1. NiCu2Ge (space group I4/mmm): r2SCAN states at the Fermi level per eV per atom of its element (Cu 3d) 0.10, states at the Fermi level per eV per atom of its element (Ni 3d) 0.42, states at the Fermi level per eV per atom of its element (Ge 4s) 0.071, states at the Fermi level per eV per atom of its element (Ge 4p) 0.34
2. CrK5O4F2 (space group Amm2): r²SCAN+U site moments (Cr) 0.78 μB
3. Al2Cu4MnSc (space group P4/mmm): r2SCAN permittivity at 633 nm (ε1) -6.5, permittivity at 633 nm (ε2) 13
4. Ga2ZnCu6 (space group C2/m): r2SCAN bulk modulus 142 GPa
5. SnZr4MgC2 (space group P-6m2): r2SCAN interband ε2 (3 eV) 11, interband ε2 (5 eV) 11
6. Mn2Cs3Br2Cl5 (space group I4/mmm): r²SCAN+U+rVV10 electrons per atom (filled shells, Cs 5p) 6.0, band centre from the valence band top (filled shells, Cs 5p) -6.33 eV, electrons per atom (filled shells, Mn 3d) 5.2, band centre from the valence band top (filled shells, Mn 3d) -2.65 eV, electrons per atom (filled shells, Br 4p) 5.7, band centre from the valence band top (filled shells, Br 4p) -0.95 eV
7. DyCs3F6 (space group C2/m): r2SCAN electron mass (at 5° from the normal to the bc plane) 0.46 m_e, electron mass (along b) 0.49 m_e, electron mass (at 5° from c) 0.57 m_e
8. ScAgCaTe3 (space group Cmcm): HSE06 calculated band gap 1.06 eV
9. La2CoCuAg (space group P21/m): r2SCAN electrons per atom (filled shells, La 5d) 2.3, band centre from the Fermi level (filled shells, La 5d) -1.83 eV, electrons per atom (filled shells, La 4f) 0.2, band centre from the Fermi level (filled shells, La 4f) -1.65 eV, electrons per atom (filled shells, Co 3d) 7.8, band centre from the Fermi level (filled shells, Co 3d) -2.23 eV
10. Ni5Ti4Sc (space group P4/mmm): r2SCAN elastic constant (C11) 202 GPa, elastic constant (C12) 140 GPa, elastic constant (C13) 108 GPa, elastic constant (C33) 237 GPa, elastic constant (C44) 49.1 GPa, elastic constant (C66) 55.1 GPa
11. RuV2Ti2 (space group I4/mmm): r2SCAN energy of formation -0.36 eV per atom
12. Al3Ru4W (space group I4/mmm): r2SCAN field gradient Vzz (W) -1.97 ×10²¹ V/m², field gradient's asymmetry (W) 0.00, field gradient Vzz (Ru) 1.99 ×10²¹ V/m², field gradient's asymmetry (Ru) 0.77, quadrupole coupling size (Ru) 22.1 MHz, highest NQR line (Ru) 6.08 MHz